Calculated properties

When Al3GeP2 in I-4m2 is calculated with GGA-PBEsol, the density is 2.79 g/cm³, the energy above competing phases is 96 meV/atom and the states at Fermi level is 0.13 per eV per atom.
We ran r²SCAN on the (511) CaBi2Ta2O9 surface in Cmc21 and found that its surface energy is 1.1 J/m2.
When CoZr2GeTe2 in P-4m2 is calculated with r²SCAN, the magnetic moment is 0.0 μB/atom.
When NiPd2GaSi2 in Pnma is calculated with r²SCAN, the magnetic moment is 0.0 μB/atom.
When the (103) C11b NbSi2 surface in I4/mmm is calculated with r²SCAN, the surface energy is 1.8 J/m2.
When the (001) CsIr2Si2 surface in I4/mmm is calculated with r²SCAN+rVV10, the work function is 1.2 eV.
We ran r²SCAN on KMgSb in P4/nmm and found that its formation energy is -0.8 eV/atom.
When Ag9Au2Sb in C2/m is calculated with r²SCAN, the formation energy is 0.0 eV/atom.
We ran r²SCAN on CaHf4Ge4 in P21/c and found that its shear modulus is 60 GPa and its Young's modulus is 152 GPa.
We ran r²SCAN on a neutral O vacancy in Gd2Si2O7 in P21/c and found that its change of the net moment by a vacancy is 0.00 μB.
When Zn2Al in P4/nmm is calculated with r²SCAN, the formation energy is 0.0 eV/atom.
When Cd4Te2SeS in I-4 is calculated with the study of doping limits (r²SCAN, against HSE06's band edges), the p-type doping limit above the valence-band top is -0.15 eV and the n-type doping limit below the conduction-band bottom is -0.71 eV.
When La8Bi7IO32 in P1 is calculated with r²SCAN, the magnetic moment is 0.0 μB/atom.
When Nb2InB in Cmcm is calculated with r²SCAN, the volume is 16 Å³/atom.
We ran r²SCAN on the (10-12) Ti3TaO2 surface in P-6m2 and found that its surface energy is 2.0 J/m2.
Measurements on AgSbS2 (miargyrite, C2/c) find a density of 5.25 g/cm³. We ran r²SCAN+rVV10 on AgSbS2 in Pnma and found that its density is 4.87 g/cm³, its energy above competing phases is 103 meV/atom and its cohesive energy is 3.19 eV/atom.
When Ca4HfP2Se3 in R-3m is calculated with r²SCAN+rVV10, the density is 4.50 g/cm³, the energy above competing phases is 41 meV/atom and the cohesive energy is 5.02 eV/atom.
We ran HSE06 on YAcS3 in Pnma and found that its calculated band gap is 3.5 eV.
We ran r²SCAN on a neutral vacancy on the oxygen sublattice (VO) in CuMgWMoO8 in P-1 and found that its change of the net moment by a vacancy is 0.17 μB.
When the (103) Mg4Se3S surface in I-42m is calculated with r²SCAN+rVV10, the surface energy is 0.8 J/m2.
We ran a learned potential, on a structure that the potential relaxed and DFT didn't on Ta16Os6CuSe4 in C222 and found that its volume by a learned potential, on a structure that it relaxed and DFT didn't is 17.48 Å³ per atom, its formation energy by a learned potential, on a structure that it relaxed and DFT didn't is -0.308 eV per atom and its energy above rivals by a learned potential, on a structure that it relaxed and DFT didn't is 161 meV per atom.
We ran r²SCAN+U, harmonic on Ba2CoSbO6 in P-6m2 and found that its lowest optical phonon at Γ (negative if imaginary) by r2SCAN+U is 62 cm⁻¹, its highest phonon at Γ without the LO shift by r2SCAN+U is 774 cm⁻¹, its lowest phonon among the waves that double the cell (negative if imaginary) by r2SCAN+U is 40 cm⁻¹, its most imaginary phonon (negative, or 0 if there is none) by r2SCAN+U is 0 cm⁻¹, its top of the phonon spectrum by r2SCAN+U is 774 cm⁻¹ and its mean phonon frequency by r2SCAN+U is 324 cm⁻¹.
We ran RPBE on the (2-1-16) MgPtSc8Te8 surface in R-3 and found that its adsorption energy of H by RPBE is -0.43 eV.
We ran r²SCAN on Zr3Ta2N4 in P63/mmc and found that its magnetic moment is 0.0 μB/atom.